With r2SCAN+rVV10, we obtain for AlN(10-10), with one F on each top Al and one H on each top N, after adsorbing 8.6 HF per nm² (0.93 nm^2 surface supercell) (remark: a rebuilt layer, which a real surface needn't reach) a Q_Bader (mean, before modification) of surface Al that ends up bonded to 1 added F of 2.52 e, a final-state mean Bader charge of surface aluminum bonded to 1 added F of 2.55 e, a pre-modification average Al–N back-bond distance (bonds that remain unbroken) at surface Al sites that bind 1 added F of 1.886 Å and an average length of the unbroken Al–N back bonds after surface modification, for surface Al atoms with 1 added F attached of 1.897 Å.
Calculations on aminated monoclinic HfO2(001) (3.8 bridging NH2/nm², 3.8 bridging OH/nm²) after adsorption of 5.7 HCl/nm² (1.05 nm^2 surface supercell) with r2SCAN+rVV10 (remark: a rebuilt layer, which a real surface needn't reach; the starting surface has a lower form) yield a Q_Bader (mean, before modification) of surface O that ends up bonded to 1 added H of -1.29 e, a final-state mean Bader charge of surface oxygen bonded to 1 added H of -1.31 e, a pre-modification average O–Hf back-bond distance (bonds that remain unbroken) at surface O sites that bind 1 added H of 1.999 Å and an average length of the unbroken O–Hf back bonds after surface modification, for surface O atoms with 1 added H attached of 2.073 Å.
Calculations on F adsorbed on clean InP(110), coverage 12.2 nm⁻² (1.47 nm^2 surface supercell) with r2SCAN+rVV10 (remark: a rebuilt layer, which a real surface needn't reach) yield an average Bader charge before modification on lifted surface P bonded to 6 added F of -0.82 e and a mean Bader charge of lifted surface P bonded to 6 F from the added atoms, after modification of 4.02 e.
With r2SCAN+rVV10, we obtain for initially bare monoclinic ZrO2(-111), after replacing 5.3 O per nm² by 2 F each (1.33 nm² cell) a Q_Bader (mean, before modification) of surface Zr that ends up bonded to 2 added F of 2.65 e, a final-state mean Bader charge of surface zirconium bonded to 2 added F of 2.72 e, a pre-modification average Zr–O back-bond distance (bonds that remain unbroken) at surface Zr sites that bind 2 added F of 2.155 Å and an average length of the unbroken Zr–O back bonds after surface modification, for surface Zr atoms with 2 added F attached of 2.150 Å.